{"formula": "trigonal Ga2 Ge1 Rh2", "sg": "P3̄m1", "xc": "r²SCAN+D3(BJ)-ATM", "volume [Å³ per atom]": 15}